Computed values

When orthorhombic CsRbAgSb [Ama2, orthorhombic] is calculated with r2SCAN+rVV10, the quadrupole coupling size (Sb) is 123 MHz and the highest NQR line (Sb) is 34.4 MHz.

When EuMgSi [Pnma] is calculated with r2SCAN, the quadrupole coupling size (Mg) is 2.93 MHz, the highest NQR line (Mg) is 0.858 MHz, the field gradient Vzz (Si) is 2.44 ×10²¹ V/m² and the field gradient's asymmetry (Si) is 0.45.

We ran r2SCAN on trigonal BiMgTeO6 [P-31c, trigonal] and found that its quadrupole coupling size (O) is 7.86 MHz and its highest NQR line (O) is 2.18 MHz.

We ran r2SCAN on tetragonal Rb2SrV4O12 [P4/nbm, tetragonal] and found that its quadrupole coupling size (Sr) is 1.65 MHz, its highest NQR line (Sr) is 0.274 MHz, its field gradient Vzz (V) is -4.42 ×10²¹ V/m², its field gradient's asymmetry (V) is 0.41, its quadrupole coupling size (V) is 5.56 MHz and its highest NQR line (V) is 1.17 MHz.

We ran r2SCAN+U on orthorhombic SrMg14CoO16 [Pmmm, orthorhombic] and found that its quadrupole coupling size (Co) is 102 MHz and its highest NQR line (Co) is 20.0 MHz.

When La2NiPd [Amm2] is calculated with r2SCAN, the quadrupole coupling size (Pd) is 109 MHz and the highest NQR line (Pd) is 29.5 MHz.

We ran r2SCAN on monoclinic LiSr3BiO6 [C2/c, monoclinic] and found that its quadrupole coupling size (Bi) is 18.7 MHz and its highest NQR line (Bi) is 3.02 MHz.

When orthorhombic CaIrPd [Imma, orthorhombic] is calculated with r2SCAN, the quadrupole coupling size (Pd) is 179 MHz and the highest NQR line (Pd) is 52.2 MHz.

When orthorhombic SrMg5Ga2 [Immm, orthorhombic] is calculated with r2SCAN, the quadrupole coupling size (Ga) is 6.35 MHz and the highest NQR line (Ga) is 3.19 MHz.

When trigonal CsNaSnBr6 [P312, trigonal] is calculated with r2SCAN+rVV10, the quadrupole coupling size (Br) is 290 MHz and the highest NQR line (Br) is 145 MHz.

When tetragonal MgRu2Si2 [P4/mbm, tetragonal] is calculated with r2SCAN, the quadrupole coupling size (Ru) is 57.9 MHz, the highest NQR line (Ru) is 16.6 MHz, the field gradient Vzz (Si) is -2.18 ×10²¹ V/m² and the field gradient's asymmetry (Si) is 0.89.

When monoclinic BaAsH [P2_1/m, monoclinic] is calculated with r2SCAN+rVV10, the quadrupole coupling size (As) is 210 MHz, the highest NQR line (As) is 105 MHz, the field gradient Vzz (H) is 1.29 ×10²¹ V/m², the field gradient's asymmetry (H) is 0.01, the quadrupole coupling size (H) is 0.089 MHz and the highest NQR line (H) is 0.067 MHz.

We ran r2SCAN on tetragonal CsCuC2 [P4_2/mmc, tetragonal] and found that its quadrupole coupling size (Cu) is 99.9 MHz, its highest NQR line (Cu) is 50.0 MHz, its field gradient Vzz (C) is -5.12 ×10²¹ V/m² and its field gradient's asymmetry (C) is 0.01.

When rhombohedral CaNiCuGa [R3m, rhombohedral] is calculated with r2SCAN, the quadrupole coupling size (Ni) is 16.2 MHz, the highest NQR line (Ni) is 8.08 MHz, the field gradient Vzz (Cu) is 6.90 ×10²¹ V/m², the field gradient's asymmetry (Cu) is 0.00, the quadrupole coupling size (Cu) is 36.7 MHz and the highest NQR line (Cu) is 18.3 MHz.

When tetragonal Co2NiZnN [P4/mmm, tetragonal] is calculated with r2SCAN, the quadrupole coupling size (Ni) is 13.5 MHz, the highest NQR line (Ni) is 6.77 MHz, the field gradient Vzz (Zn) is -0.66 ×10²¹ V/m², the field gradient's asymmetry (Zn) is 0.00, the quadrupole coupling size (Zn) is 1.96 MHz and the highest NQR line (Zn) is 0.587 MHz.

When trigonal ZnCoSnF6 [P312, trigonal] is calculated with r2SCAN+U, the quadrupole coupling size (Co) is 97.3 MHz, the highest NQR line (Co) is 20.8 MHz, the field gradient Vzz (Sn) is -1.78 ×10²¹ V/m², the field gradient's asymmetry (Sn) is 0.00, the field gradient Vzz (F) is -6.58 ×10²¹ V/m² and the field gradient's asymmetry (F) is 0.14.